DFT results

[r2SCAN meta-GGA] ReOs3Si4 (space group R3): E_f = -0.34 eV atom⁻¹
[HSE06 hybrid DFT] CaAlTiN3 (space group P2_1): E_f = -1.47 eV atom⁻¹
[r2SCAN meta-GGA] Ac2Si2O7 (space group Pnma): E_f = -3.51 eV atom⁻¹
[r2SCAN+U] Ag2NiTeO5 (space group P-1): E_f = -0.81 eV atom⁻¹
[r2SCAN meta-GGA] Ir8Pt8BeSi7 (space group F-43m): E_f = -0.67 eV atom⁻¹
[r2SCAN+rVV10] Sr15LaBi12Br4 (space group P2): E_f = -1.27 eV atom⁻¹
[r2SCAN meta-GGA] LiAl2VN4 (space group Cmmm): E_f = -1.13 eV atom⁻¹
[r2SCAN meta-GGA] VS3 (space group P1): E_f = -0.76 eV atom⁻¹